formula & space group & theory & result \\
\hline
Ba$_{4}$Au$_{3}$Ge$_{20}$ & Pm-3n, No. 223 & DFT-r2SCAN & distance between nearest germanium atoms 2.51 Å; shortest Au–Ge bond length 2.53 Å; shortest Ba–Ge bond length 3.44 Å \\
CuAs7PS7Cl & P21/c & r2SCAN+rVV10 & shortest P–S bond length 2.09 Å; shortest Cu–P bond length 2.18 Å; shortest As–S bond length 2.23 Å; shortest Cu–Cl bond length 2.33 Å \\
SrReO$_{4}$F & C2/m, No. 12 & DFT-r2SCAN & shortest Re–O bond length 1.72 Å; shortest Sr–F bond length 2.31 Å \\
LaPtIn$_{2}$ & Cmcm, No. 63 & DFT-r2SCAN & shortest Pt–In bond length 2.80 Å; shortest La–Pt bond length 3.11 Å \\
La$_{2}$NiIn$_{8}$ & P4/mmm, No. 123 & DFT-r2SCAN & shortest Ni–In bond length 2.76 Å; distance between nearest indium atoms 2.89 Å; shortest La–In bond length 3.32 Å \\
LaNiAs & P-6m2 & DFT-r2SCAN & shortest Ni–As bond length 2.40 Å; shortest La–As bond length 3.16 Å \\
RaMg$_{2}$Se$_{3}$ & Immm, No. 71 & r2SCAN+rVV10 & shortest Mg–Se bond length 2.58 Å; shortest Ra–Se bond length 3.49 Å \\
TiPdZnAl & F-43m, No. 216 & DFT-r2SCAN & shortest Pd–Al bond length 2.68 Å; shortest Ti–Pd bond length 2.68 Å; shortest Ti–Zn bond length 2.68 Å \\